C, sheet, +1% biaxial strain in its plane; r2SCAN; mean nearest-neighbor separation: 1.432 Å; thickness t measured between outermost atomic centres: 0.000 Å; distance from carbon to the closest atom in its first coordination shell: 1.432 Å; distance from carbon to the furthest atom in its first coordination sphere: 1.432 Å
In₂Cu₃ScO₆ (space group #12), -2.25% strain along [100], no Poisson relaxation; PBE; mean nearest-neighbor separation: 1.908 Å; distance from copper to the closest atom in its first coordination shell: 1.818 Å; distance from copper to the furthest atom in its first coordination sphere: 1.827 Å
WVC (space group #156), lattice parameters set to TaWC values; PBE; mean nearest-neighbor separation: 2.120 Å; average V-site bond length (3 nearest neighbors): 2.101 Å
GeSSe, atomically thin sheet, uniaxial strain εyy = -2.4%, y in-plane and ⊥ shortest lattice vector; PBE; mean nearest-neighbor separation: 2.457 Å; thickness t measured between outermost atomic centres: 2.927 Å; distance from selenium to the closest atom in its first coordination shell: 2.534 Å; distance from selenium to the furthest atom in its first coordination sphere: 2.558 Å; in-plane strain perpendicular to the loading direction: 0.912 %
AsI₃ (space group #148), +1.6% strain along [11̄00], no Poisson relaxation; r²SCAN+D3(BJ); mean nearest-neighbor separation: 2.662 Å
SnKO₃ (space group #99), under +1.8% shear between [100] and [001]; r2SCAN; mean nearest-neighbor separation: 2.149 Å; distance from tin to the closest atom in its first coordination shell: 1.944 Å; distance from tin to the furthest atom in its first coordination sphere: 2.028 Å
Ta₂AlC₃ (space group #63), lattice parameters set to HfTa₂C₃ values; PBEsol; mean nearest-neighbor separation: 2.206 Å; average Al-site bond length (6 nearest neighbors): 2.239 Å
InGaPBi (space group Pmm2), on the lattice of InAlPBi; PBE; mean nearest-neighbor separation: 2.583 Å; average Ga-site bond length (4 nearest neighbors): 2.610 Å
Ta5MoC6 (space group C2/m), +3.6% shear strain between [010] and [001]; PBEsol; mean nearest-neighbor separation: 2.187 Å; distance from molybdenum to the closest atom in its first coordination shell: 2.184 Å; distance from molybdenum to the furthest atom in its first coordination sphere: 2.236 Å
Ni₄WNb₃Si₄ (space group #6), lattice parameters set to Nb₃WPd₄Si₄ values; PBEsol; mean nearest-neighbor separation: 2.478 Å; average Ni-site bond length (4 nearest neighbors): 2.392 Å
NbTiO₄ (space group #51), -2.25% strain along [010], no Poisson relaxation; r2SCAN; mean nearest-neighbor separation: 1.881 Å; distance from niobium to the closest atom in its first coordination shell: 1.834 Å; distance from niobium to the furthest atom in its first coordination sphere: 2.060 Å
MoNbS₄, atomically thin sheet, +2% in-plane biaxial strain; PBE; mean nearest-neighbor separation: 2.445 Å; thickness t measured between outermost atomic centres: 3.081 Å; distance from niobium to the closest atom in its first coordination shell: 2.471 Å; distance from niobium to the furthest atom in its first coordination sphere: 2.498 Å